First-principles data

HSE06 gives La17Al4Si9N33 in F-43m a theoretical least direct gap of 2.68 eV and a theoretical band gap with spin-orbit coupling of 2.68 eV.
GW (G0W0 from r2SCAN) gives BiZnO3 in R3 a theoretical least direct gap of 2.27 eV, a quasiparticle weight at valence top of 0.73, a quasiparticle weight at conduction bottom of 0.76, a theoretical band gap with spin-orbit coupling of 1.54 eV and a theoretical least direct gap with spin-orbit coupling of 2.26 eV.
GW (G0W0 from r2SCAN) predicts that rock-salt CaS in Fm-3m has a theoretical least direct gap of 5.35 eV, a quasiparticle weight at valence top of 0.78 and a quasiparticle weight at conduction bottom of 0.82. As measured, it has a smallest direct gap of 5.3 eV.
HSE06 gives RbMoBr6 in C2/c a theoretical least direct gap of 1.09 eV.
HSE06 predicts that HgNpGeI6 in P312 has a theoretical least direct gap of 0.74 eV.
HSE06 gives chalcopyrite BeSiAs2 a theoretical least direct gap of 1.66 eV and a theoretical band gap with spin-orbit coupling of 1.57 eV.
r2SCAN predicts that K2PbGeO4 in Pmn21 has a theoretical least direct gap of 3.67 eV and a theoretical band gap with spin-orbit coupling of 3.42 eV.
HSE06 predicts that MnGa2Te3S in P1 has a theoretical least direct gap of 2.36 eV and a theoretical band gap with spin-orbit coupling of 1.96 eV.
HSE06 predicts that La3SbSe6 in Cmc21 has a theoretical least direct gap of 1.74 eV, a theoretical band gap with spin-orbit coupling of 1.65 eV and a theoretical least direct gap with spin-orbit coupling of 1.70 eV.
HSE06 predicts that C9H6Cd2Cl3N7 in P21 has a theoretical least direct gap of 4.30 eV and a theoretical band gap with spin-orbit coupling of 4.26 eV.
HSE06 gives Rb2HgO in Cm a theoretical least direct gap of 1.78 eV, a theoretical band gap with spin-orbit coupling of 1.48 eV and a theoretical least direct gap with spin-orbit coupling of 1.79 eV.
HSE06 predicts that Cs3NaHg2F8 in P-3m1 has a theoretical least direct gap of 4.74 eV, a theoretical band gap with spin-orbit coupling of 4.63 eV and a theoretical least direct gap with spin-orbit coupling of 4.65 eV.
HSE06 predicts that C10H17ON in P1 has a theoretical least direct gap of 6.95 eV and a theoretical band gap with spin-orbit coupling of 6.95 eV.
HSE06 gives Cs2Cu3IrF12 in R-3m a theoretical least direct gap of 2.20 eV.
r2SCAN+rVV10 gives C20H22CuN4O8 in P-1 a theoretical least direct gap of 1.72 eV.
HSE06 gives BiAlO3 in I4/mcm a theoretical least direct gap of 2.71 eV, a theoretical band gap with spin-orbit coupling of 2.19 eV and a theoretical least direct gap with spin-orbit coupling of 2.23 eV.